| Crystal | Space group | Functional | Result |
|---|---|---|---|
| Au2MoO4 | P4/nbm | HSE06 hybrid DFT | computed lowest direct bandgap 1.77 eV |
| AlFe₄SbTi₂ | P4/mmm | HSE06 hybrid DFT | computed band-gap energy 1.83 eV |